Relaxed structures from a DFT study of interstitial N at the threading edge (a-type) dislocation in GaN (P63mc)

They can include metastable forms and reference structures, such as a clean host or a free molecule. Learned potentials proposed many of the starting structures, and made any amorphous part.

The defect in the dipole's cell (Ga340N341, charge -3), relaxed in r2SCAN:
681
Lattice="27.1075 0 -0.0001 1.6682 27.6389 -0.0003 0 0 10.3674" pbc="T T T"
Ga 14.924 8.503 -0.001
Ga 11.897 8.697 0
Ga 18.239 19.518 0.03
N 18.964 21.322 0.032
Ga 21.653 22.41 0.024
Ga 22.964 25.167 0.001
N 21.001 19.511 1.847
N 18.02 8.406 1.945
N 21.151 8.391 1.943
N 14.919 8.513 1.947
N 24.286 8.465 1.941
N 27.387 8.622 1.939
N 11.89 8.714 1.942
N 3.293 8.842 1.928
N 9.057 9.116 1.899
N 6.11 9.216 1.884
N 19.604 11.172 1.935
N 22.669 11.206 1.932
N 16.555 11.256 1.939
N 25.706 11.358 1.933
N 13.556 11.454 1.939
N 1.596 11.574 1.931
N 4.535 11.847 1.918
N 10.63 11.757 1.928
N 7.598 11.922 1.919
N 21.125 13.944 1.917
N 18.093 13.983 1.928
N 24.133 14.093 1.921
N 15.108 14.188 1.934
N 27.117 14.317 1.928
N 2.993 14.539 1.928
N 12.151 14.458 1.936
N 9.125 14.625 1.933
N 6.046 14.65 1.93
N 19.602 16.671 1.908
N 22.586 16.802 1.897
N 16.629 16.894 1.921
N 25.543 17.061 1.915
N 13.681 17.184 1.937
N 1.438 17.259 1.927
N 4.494 17.384 1.934
N 7.581 17.416 1.937
N 10.656 17.353 1.938
N 18.163 19.469 1.924
N 23.9 19.8 1.89
N 15.288 19.903 1.932
N 26.916 19.971 1.919
N 2.896 20.101 1.933
N 12.244 20.078 1.936
N 6.021 20.168 1.939
N 9.148 20.162 1.941
N 17.238 22.532 1.895
N 21.812 22.457 1.884
N 25.01 22.597 1.915
N 14.051 22.735 1.927
N 28.251 22.752 1.933
N 4.383 22.865 1.942
N 7.612 22.907 1.946
N 10.833 22.865 1.943
N 16 25.287 1.944
N 26.409 25.333 1.943
N 2.654 25.485 1.946
N 19.525 0.143 1.955
N 16.171 0.195 1.959
N 22.923 0.265 1.953
N 12.745 0.422 1.957
N 26.313 0.413 1.951
N 2.592 0.574 1.955
N 9.337 0.64 1.962
N 5.974 0.7 1.962
N 17.87 2.89 1.955
N 21.181 2.892 1.954
N 14.539 2.988 1.959
N 24.532 2.997 1.953
N 0.798 3.141 1.954
N 11.13 3.203 1.964
N 4.21 3.319 1.96
N 7.67 3.447 1.975
N 19.541 5.617 1.952
N 16.286 5.665 1.956
N 22.8 5.651 1.951
N 12.99 5.8 1.962
N 26.09 5.762 1.952
N 2.312 5.928 1.955
N 9.588 6.072 1.974
N 5.73 6.201 1.966
N 19.501 24.992 1.961
N 23.015 25.182 1.959
N 12.613 25.501 1.95
N 5.982 25.6 1.951
N 9.289 25.611 1.953
Ga 18.605 21.251 2.448
Ga 22.485 18.665 2.533
Ga 23.384 21.598 2.536
Ga 16.193 2.04 2.584
Ga 19.52 1.985 2.582
Ga 22.876 2.088 2.584
Ga 26.247 2.237 2.585
Ga 12.799 2.254 2.589
Ga 2.538 2.408 2.587
Ga 9.369 2.488 2.593
Ga 5.959 2.554 2.591
Ga 17.903 4.728 2.586
Ga 21.174 4.729 2.585
Ga 14.612 4.826 2.589
Ga 24.469 4.826 2.585
Ga 0.687 4.968 2.585
Ga 11.242 5.034 2.596
Ga 4.088 5.154 2.589
Ga 7.714 5.3 2.634
Ga 16.434 7.503 2.591
Ga 19.579 7.457 2.588
Ga 22.738 7.491 2.587
Ga 13.326 7.628 2.594
Ga 25.889 7.596 2.587
Ga 1.882 7.744 2.587
Ga 10.296 7.841 2.598
Ga 4.875 7.946 2.587
Ga 18.057 10.246 2.59
Ga 21.144 10.231 2.586
Ga 24.228 10.306 2.585
Ga 14.999 10.355 2.593
Ga 27.272 10.464 2.585
Ga 11.995 10.56 2.592
Ga 3.159 10.676 2.583
Ga 9.074 10.919 2.592
Ga 6.08 10.994 2.586
Ga 19.602 13.007 2.582
Ga 22.662 13.043 2.578
Ga 16.553 13.093 2.59
Ga 25.681 13.202 2.579
Ga 13.559 13.299 2.59
Ga 1.564 13.417 2.581
Ga 10.599 13.578 2.592
Ga 4.543 13.655 2.587
Ga 7.581 13.723 2.59
Ga 18.072 15.815 2.583
Ga 21.126 15.773 2.565
Ga 24.118 15.937 2.57
Ga 15.093 16.028 2.591
Ga 27.092 16.166 2.575
Ga 12.132 16.294 2.591
Ga 2.991 16.367 2.584
Ga 9.108 16.447 2.591
Ga 6.043 16.47 2.588
Ga 19.642 18.497 2.576
Ga 16.646 18.711 2.635
Ga 25.438 18.912 2.561
Ga 13.729 19.031 2.587
Ga 1.374 19.096 2.576
Ga 4.47 19.214 2.583
Ga 7.585 19.246 2.587
Ga 10.684 19.186 2.589
Ga 15.599 21.726 2.587
Ga 26.653 21.793 2.56
Ga 2.782 21.93 2.573
Ga 12.42 21.908 2.578
Ga 6.005 22.001 2.58
Ga 9.216 21.995 2.582
Ga 21.331 24.117 2.587
Ga 17.664 24.286 2.58
Ga 24.742 24.398 2.559
Ga 14.264 24.549 2.573
Ga 28.113 24.572 2.571
Ga 4.337 24.696 2.578
Ga 7.637 24.741 2.581
Ga 10.931 24.695 2.579
Ga 19.515 26.861 2.578
Ga 22.918 26.982 2.585
Ga 16.084 27.106 2.58
Ga 26.314 27.149 2.578
Ga 2.596 27.312 2.581
Ga 12.674 27.334 2.583
Ga 5.971 27.439 2.583
Ga 9.313 27.452 2.584
Ga 7.553 8.419 2.718
N 18.611 21.357 4.333
N 19.526 2.016 4.548
N 22.874 2.109 4.546
N 26.249 2.272 4.544
N 17.905 4.746 4.546
N 21.178 4.747 4.543
N 14.613 4.849 4.55
N 24.466 4.843 4.542
N 0.68 4.991 4.543
N 16.439 7.501 4.537
N 19.581 7.457 4.536
N 22.738 7.49 4.534
N 13.339 7.619 4.535
N 25.88 7.59 4.531
N 1.858 7.731 4.525
N 10.32 7.82 4.528
N 4.834 7.92 4.514
N 7.541 8.133 4.517
N 18.052 10.231 4.532
N 21.145 10.217 4.528
N 14.99 10.337 4.534
N 24.234 10.289 4.527
N 27.278 10.441 4.526
N 11.982 10.538 4.533
N 3.166 10.655 4.522
N 9.055 10.871 4.512
N 6.09 10.956 4.501
N 19.597 12.984 4.52
N 22.671 13.017 4.516
N 16.541 13.074 4.528
N 25.698 13.173 4.52
N 13.541 13.276 4.532
N 1.583 13.389 4.523
N 10.579 13.548 4.525
N 4.558 13.63 4.518
N 7.577 13.698 4.519
N 21.131 15.74 4.493
N 18.072 15.8 4.513
N 24.139 15.899 4.505
N 15.088 16.013 4.532
N 27.116 16.132 4.517
N 3.008 16.344 4.523
N 12.117 16.267 4.53
N 9.1 16.427 4.528
N 6.049 16.452 4.526
N 19.647 18.502 4.488
N 22.551 18.598 4.46
N 25.483 18.87 4.502
N 13.723 19.004 4.528
N 1.396 19.076 4.521
N 4.48 19.203 4.529
N 7.585 19.235 4.533
N 10.678 19.169 4.534
N 23.534 21.588 4.492
N 15.568 21.726 4.528
N 26.698 21.795 4.523
N 2.799 21.934 4.532
N 12.401 21.907 4.536
N 6.009 22.004 4.537
N 9.209 21.996 4.538
N 17.669 24.374 4.532
N 24.757 24.444 4.53
N 14.251 24.585 4.54
N 28.122 24.603 4.536
N 4.343 24.718 4.541
N 10.923 24.716 4.543
N 7.636 24.758 4.543
N 16.071 27.16 4.545
N 26.32 27.191 4.541
N 2.601 27.348 4.544
N 12.663 27.372 4.549
N 5.973 27.467 4.549
N 16.188 2.076 4.55
N 12.79 2.296 4.553
N 2.538 2.442 4.55
N 9.361 2.519 4.562
N 5.959 2.579 4.561
N 11.238 5.065 4.559
N 4.082 5.18 4.553
N 7.692 5.317 4.589
N 16.685 18.725 4.555
N 21.286 24.119 4.556
N 19.514 26.91 4.551
N 22.906 26.989 4.553
N 9.309 27.478 4.551
Ga 19.629 16.739 5.145
Ga 22.571 16.831 5.143
Ga 21.049 19.705 5.072
Ga 23.876 19.781 5.125
Ga 21.593 22.109 5.081
Ga 24.988 22.604 5.146
Ga 19.523 0.144 5.17
Ga 16.173 0.203 5.168
Ga 22.898 0.255 5.172
Ga 12.754 0.442 5.175
Ga 26.301 0.436 5.173
Ga 2.588 0.6 5.175
Ga 5.975 0.715 5.176
Ga 9.344 0.654 5.176
Ga 17.873 2.897 5.174
Ga 21.18 2.901 5.173
Ga 14.542 3.004 5.175
Ga 24.521 3.007 5.174
Ga 0.791 3.165 5.174
Ga 11.134 3.228 5.177
Ga 4.209 3.35 5.174
Ga 7.671 3.453 5.178
Ga 19.544 5.623 5.175
Ga 16.293 5.67 5.176
Ga 22.797 5.659 5.173
Ga 13 5.808 5.174
Ga 26.079 5.77 5.171
Ga 2.301 5.937 5.165
Ga 9.59 6.089 5.171
Ga 5.741 6.236 5.162
Ga 18.023 8.404 5.18
Ga 21.151 8.391 5.177
Ga 14.926 8.505 5.183
Ga 24.281 8.462 5.175
Ga 27.377 8.61 5.175
Ga 11.898 8.697 5.184
Ga 3.278 8.821 5.174
Ga 9.02 9.061 5.168
Ga 6.127 9.165 5.156
Ga 19.603 11.173 5.177
Ga 22.67 11.205 5.174
Ga 16.553 11.255 5.181
Ga 25.708 11.348 5.173
Ga 13.552 11.443 5.183
Ga 1.598 11.556 5.173
Ga 10.611 11.732 5.178
Ga 4.547 11.823 5.173
Ga 7.594 11.901 5.176
Ga 18.098 14.002 5.175
Ga 21.126 13.956 5.168
Ga 24.134 14.091 5.166
Ga 15.108 14.192 5.183
Ga 27.121 14.302 5.169
Ga 12.141 14.443 5.181
Ga 3.001 14.523 5.175
Ga 6.049 14.639 5.178
Ga 9.119 14.612 5.181
Ga 16.664 16.926 5.196
Ga 25.536 17.048 5.157
Ga 1.436 17.247 5.171
Ga 13.692 17.177 5.179
Ga 10.66 17.342 5.182
Ga 4.495 17.376 5.178
Ga 7.583 17.409 5.181
Ga 18.294 19.686 5.164
Ga 15.329 19.909 5.178
Ga 26.899 19.964 5.161
Ga 2.889 20.098 5.173
Ga 12.272 20.071 5.18
Ga 6.022 20.168 5.178
Ga 9.159 20.159 5.18
Ga 17.38 22.491 5.169
Ga 14.083 22.736 5.182
Ga 28.241 22.763 5.165
Ga 4.38 22.875 5.173
Ga 7.616 22.914 5.176
Ga 10.847 22.869 5.177
Ga 19.508 24.985 5.158
Ga 22.947 25.096 5.158
Ga 16.028 25.295 5.179
Ga 26.382 25.349 5.165
Ga 2.643 25.507 5.171
Ga 12.631 25.515 5.172
Ga 5.982 25.616 5.174
Ga 9.296 25.624 5.175
N 21.016 19.462 7.046
N 19.526 0.14 7.14
N 16.171 0.202 7.139
N 22.913 0.246 7.136
N 12.74 0.432 7.141
N 26.31 0.409 7.135
N 2.591 0.573 7.139
N 9.336 0.641 7.146
N 5.973 0.699 7.146
N 17.872 2.89 7.139
N 21.182 2.889 7.137
N 14.538 2.991 7.143
N 24.528 2.989 7.136
N 0.797 3.139 7.138
N 11.128 3.207 7.147
N 4.21 3.319 7.144
N 19.542 5.617 7.136
N 22.8 5.65 7.135
N 16.286 5.665 7.139
N 12.989 5.802 7.146
N 26.088 5.76 7.135
N 2.311 5.927 7.139
N 5.729 6.201 7.149
N 18.02 8.407 7.129
N 21.152 8.391 7.126
N 14.919 8.515 7.13
N 24.286 8.464 7.125
N 27.387 8.621 7.123
N 11.892 8.719 7.126
N 3.293 8.842 7.112
N 9.057 9.118 7.083
N 6.11 9.216 7.067
N 19.605 11.172 7.118
N 22.67 11.204 7.115
N 16.556 11.259 7.122
N 25.706 11.358 7.117
N 13.561 11.465 7.125
N 1.595 11.574 7.115
N 4.535 11.848 7.102
N 10.631 11.76 7.111
N 7.599 11.923 7.103
N 21.128 13.939 7.1
N 18.095 13.984 7.108
N 24.132 14.093 7.105
N 15.123 14.217 7.123
N 27.116 14.318 7.111
N 2.993 14.54 7.112
N 12.155 14.464 7.119
N 9.127 14.626 7.117
N 6.047 14.651 7.114
N 19.611 16.638 7.061
N 22.581 16.803 7.077
N 16.68 16.965 7.127
N 25.54 17.064 7.1
N 13.695 17.196 7.12
N 1.437 17.261 7.111
N 4.494 17.384 7.118
N 7.584 17.416 7.122
N 10.663 17.353 7.122
N 18.354 19.731 7.108
N 23.893 19.798 7.07
N 15.323 19.926 7.112
N 26.912 19.973 7.102
N 2.894 20.101 7.117
N 12.266 20.076 7.123
N 6.023 20.168 7.124
N 9.156 20.161 7.125
N 21.602 22.355 7.114
N 17.29 22.563 7.068
N 24.968 22.595 7.109
N 14.065 22.733 7.133
N 28.238 22.751 7.12
N 4.379 22.864 7.127
N 7.612 22.905 7.131
N 10.838 22.862 7.131
N 19.511 25.008 7.135
N 22.984 25.127 7.127
N 15.991 25.314 7.137
N 26.4 25.325 7.127
N 2.651 25.483 7.13
N 12.613 25.504 7.135
N 5.981 25.599 7.136
N 9.289 25.61 7.138
N 7.669 3.448 7.159
N 9.587 6.075 7.158
Ga 24.119 15.934 7.749
Ga 19.59 18.421 7.704
Ga 22.524 18.63 7.724
Ga 16.79 18.864 7.743
Ga 25.441 18.913 7.745
Ga 20.199 21.066 7.694
Ga 23.379 21.583 7.714
Ga 15.714 21.751 7.723
Ga 26.639 21.79 7.745
Ga 21.295 24.16 7.744
Ga 17.683 24.258 7.732
Ga 16.193 2.044 7.766
Ga 19.523 1.984 7.766
Ga 22.872 2.077 7.766
Ga 26.246 2.234 7.768
Ga 12.796 2.26 7.772
Ga 2.537 2.407 7.771
Ga 9.368 2.489 7.777
Ga 5.959 2.554 7.775
Ga 17.904 4.728 7.77
Ga 21.175 4.728 7.768
Ga 14.612 4.828 7.772
Ga 24.467 4.822 7.768
Ga 0.686 4.967 7.768
Ga 11.24 5.037 7.78
Ga 4.088 5.153 7.772
Ga 7.713 5.301 7.818
Ga 16.434 7.505 7.775
Ga 19.579 7.457 7.772
Ga 22.739 7.49 7.77
Ga 13.327 7.63 7.778
Ga 25.889 7.594 7.77
Ga 1.881 7.743 7.771
Ga 10.297 7.845 7.781
Ga 4.875 7.946 7.77
Ga 18.057 10.247 7.773
Ga 21.145 10.23 7.769
Ga 24.228 10.305 7.769
Ga 15 10.358 7.776
Ga 27.272 10.463 7.769
Ga 11.999 10.566 7.775
Ga 3.159 10.676 7.767
Ga 9.076 10.921 7.775
Ga 6.081 10.994 7.769
Ga 19.602 13.006 7.765
Ga 22.664 13.038 7.762
Ga 16.555 13.097 7.771
Ga 25.681 13.202 7.763
Ga 13.57 13.316 7.772
Ga 1.563 13.418 7.765
Ga 10.604 13.581 7.775
Ga 4.544 13.656 7.771
Ga 7.583 13.724 7.774
Ga 18.075 15.809 7.764
Ga 21.13 15.761 7.75
Ga 15.127 16.076 7.77
Ga 27.091 16.167 7.758
Ga 12.146 16.301 7.773
Ga 2.99 16.368 7.767
Ga 9.113 16.449 7.774
Ga 6.045 16.471 7.772
Ga 13.772 19.043 7.768
Ga 1.373 19.097 7.76
Ga 4.47 19.215 7.767
Ga 7.589 19.247 7.77
Ga 10.699 19.187 7.77
Ga 2.776 21.929 7.759
Ga 12.438 21.907 7.762
Ga 6.004 22 7.765
Ga 9.22 21.994 7.766
Ga 24.737 24.4 7.751
Ga 14.274 24.55 7.751
Ga 28.11 24.571 7.757
Ga 4.336 24.695 7.762
Ga 7.637 24.74 7.765
Ga 10.934 24.694 7.762
Ga 19.508 26.871 7.756
Ga 22.908 26.958 7.756
Ga 16.081 27.118 7.763
Ga 26.311 27.144 7.763
Ga 2.595 27.31 7.765
Ga 12.675 27.335 7.766
Ga 5.971 27.438 7.767
Ga 9.314 27.451 7.768
Ga 7.554 8.42 7.901
N 19.571 18.406 9.627
N 22.518 18.604 9.645
N 20.238 21.261 9.643
N 19.526 2.026 9.731
N 16.185 2.084 9.733
N 22.879 2.12 9.727
N 12.791 2.295 9.738
N 26.249 2.271 9.728
N 2.539 2.44 9.734
N 9.361 2.517 9.746
N 5.959 2.578 9.745
N 17.905 4.749 9.729
N 21.178 4.75 9.727
N 24.468 4.846 9.725
N 14.611 4.851 9.733
N 0.68 4.991 9.727
N 11.238 5.064 9.743
N 4.082 5.179 9.736
N 16.438 7.501 9.721
N 19.581 7.457 9.72
N 22.738 7.491 9.718
N 13.337 7.619 9.719
N 25.881 7.592 9.714
N 1.858 7.731 9.709
N 10.319 7.82 9.712
N 4.834 7.92 9.697
N 7.541 8.133 9.7
N 18.051 10.229 9.715
N 21.146 10.216 9.712
N 14.987 10.334 9.717
N 24.234 10.289 9.71
N 27.278 10.443 9.71
N 11.981 10.538 9.715
N 3.165 10.656 9.705
N 9.055 10.871 9.696
N 6.09 10.956 9.685
N 19.595 12.979 9.703
N 22.673 13.015 9.699
N 16.533 13.064 9.709
N 25.696 13.176 9.703
N 13.538 13.276 9.713
N 1.581 13.392 9.707
N 10.578 13.549 9.709
N 4.556 13.631 9.702
N 7.576 13.699 9.702
N 21.126 15.731 9.68
N 18.053 15.769 9.695
N 24.131 15.905 9.685
N 15.077 16.011 9.707
N 27.108 16.137 9.701
N 3.004 16.346 9.707
N 12.116 16.269 9.713
N 9.099 16.428 9.712
N 6.047 16.454 9.71
N 16.666 18.725 9.675
N 25.45 18.881 9.686
N 13.731 19.01 9.713
N 1.382 19.079 9.705
N 4.474 19.204 9.713
N 7.584 19.237 9.716
N 10.68 19.171 9.716
N 23.401 21.586 9.674
N 15.674 21.721 9.703
N 26.652 21.793 9.704
N 2.783 21.934 9.716
N 12.432 21.905 9.722
N 6.007 22.004 9.721
N 9.219 21.996 9.723
N 21.297 24.268 9.715
N 17.699 24.357 9.711
N 24.742 24.443 9.716
N 14.266 24.58 9.723
N 28.116 24.599 9.719
N 4.341 24.716 9.724
N 10.93 24.713 9.727
N 7.637 24.757 9.727
N 19.505 26.936 9.733
N 22.918 27.025 9.723
N 16.078 27.159 9.732
N 26.319 27.188 9.724
N 2.6 27.345 9.727
N 12.667 27.368 9.734
N 5.974 27.465 9.732
N 9.311 27.476 9.734
N 7.692 5.316 9.773
Ga 2.302 5.938 10.349
Ga 5.741 6.236 10.346
Ga 6.126 9.165 10.34
Ga 22.565 16.818 10.343
Ga 25.529 17.052 10.344
Ga 23.84 19.782 10.335
Ga 26.88 19.963 10.349
Ga 17.428 22.51 10.316
Ga 24.933 22.596 10.34
Ga 14.128 22.728 10.34
Ga 28.217 22.759 10.349
Ga 16.036 25.293 10.347
Ga 16.171 0.217 10.356
Ga 19.525 0.158 10.352
Ga 22.906 0.273 10.357
Ga 12.755 0.44 10.359
Ga 26.301 0.435 10.358
Ga 2.588 0.599 10.359
Ga 5.975 0.714 10.36
Ga 9.345 0.652 10.36
Ga 17.872 2.901 10.357
Ga 21.182 2.906 10.357
Ga 14.54 3.007 10.359
Ga 24.524 3.013 10.357
Ga 0.791 3.165 10.358
Ga 11.134 3.226 10.361
Ga 4.209 3.349 10.357
Ga 7.672 3.452 10.361
Ga 19.544 5.624 10.359
Ga 16.292 5.671 10.36
Ga 22.798 5.66 10.357
Ga 12.999 5.808 10.358
Ga 26.081 5.771 10.355
Ga 9.59 6.088 10.354
Ga 18.023 8.403 10.363
Ga 21.152 8.391 10.361
Ga 24.282 8.462 10.359
Ga 27.377 8.611 10.359
Ga 3.278 8.822 10.357
Ga 9.019 9.061 10.351
Ga 16.55 11.248 10.366
Ga 19.603 11.169 10.362
Ga 22.671 11.203 10.359
Ga 13.55 11.442 10.364
Ga 25.708 11.35 10.357
Ga 1.597 11.558 10.357
Ga 10.61 11.732 10.362
Ga 4.546 11.824 10.357
Ga 7.593 11.901 10.359
Ga 21.125 13.945 10.354
Ga 18.088 13.98 10.364
Ga 24.132 14.093 10.351
Ga 15.104 14.188 10.361
Ga 27.119 14.305 10.353
Ga 12.139 14.444 10.364
Ga 3 14.524 10.359
Ga 6.048 14.64 10.362
Ga 9.118 14.613 10.364
Ga 19.604 16.679 10.36
Ga 16.649 16.915 10.352
Ga 1.432 17.248 10.355
Ga 13.688 17.178 10.364
Ga 10.658 17.343 10.365
Ga 4.493 17.376 10.361
Ga 7.581 17.41 10.364
Ga 20.965 19.488 10.361
Ga 15.335 19.904 10.359
Ga 2.881 20.098 10.357
Ga 12.273 20.07 10.361
Ga 6.019 20.167 10.361
Ga 9.159 20.159 10.363
Ga 4.373 22.873 10.356
Ga 7.619 22.913 10.359
Ga 10.863 22.867 10.357
Ga 19.517 25.035 10.355
Ga 26.378 25.345 10.353
Ga 2.641 25.503 10.355
Ga 12.637 25.509 10.354
Ga 5.982 25.614 10.358
Ga 9.299 25.621 10.358
